{"formula": "UPd2Al3", "sg": "P6/mmm", "experiment": "ordered moment = 0.85 μB (hexagonal, for U)", "xc": "HSE06", "remark": "not the ground state", "density of states within about 0.4 eV of the Fermi energy [states/eV per atom]": 0.362, "spin polarization near EF [%]": 9.17, "largest on-site spin moment [Bohr magnetons]": 2.463}
{"formula": "Ca2Pd4InSb3", "sg": "P-4m2", "case": "neutral Pd-on-Ca antisite, 30-atom cell", "xc": "r2SCAN+SOC", "density of states within about 0.4 eV of the Fermi energy [states/eV per atom]": 0.468}
{"formula": "K3NiO2", "sg": "#136", "case": "neutral oxygen interstitial (O_i), cell size N_atoms = 24", "xc": "GGA-PBEsol", "density of states within about 0.4 eV of the Fermi energy [states/eV per atom]": 0.467, "spin polarization near EF [%]": -84.65, "cell spin magnetic moment [Bohr magnetons]": 6, "largest on-site spin moment [Bohr magnetons]": 1.309}
{"formula": "Mg5HfAg4", "sg": "#123", "case": "neutral vacancy on the magnesium sublattice (VMg) (site 2 of 3), cell size N_atoms = 40", "xc": "GGA-PBEsol", "density of states within about 0.4 eV of the Fermi energy [states/eV per atom]": 0.474}
{"formula": "MnFe2Pt2Ni5", "sg": "#12", "case": "neutral platinum-on-nickel antisite defect (PtNi) (next to 4 Fe, 3 Mn, 4 Ni and 1 Pt), cell size N_atoms = 30", "xc": "HSE06", "density of states within about 0.4 eV of the Fermi energy [states/eV per atom]": 0.284, "spin polarization near EF [%]": -33.25, "cell spin magnetic moment [Bohr magnetons]": 45.86, "largest on-site spin moment [Bohr magnetons]": 3.934}
{"formula": "Hf2Ta2AlC3", "sg": "#194", "xc": "AM05", "density of states within about 0.4 eV of the Fermi energy [states/eV per atom]": 0.255}
{"formula": "Pt12NbAl17", "sg": "#162", "xc": "r²SCAN", "density of states within about 0.4 eV of the Fermi energy [states/eV per atom]": 0.240}
{"formula": "Zr3Ni4Si4", "sg": "#71", "case": "hafnium-on-zirconium substitution (HfZr) (12-fold site), on 1 of 9 sublattice sites", "xc": "LDA", "density of states within about 0.4 eV of the Fermi energy [states/eV per atom]": 0.414}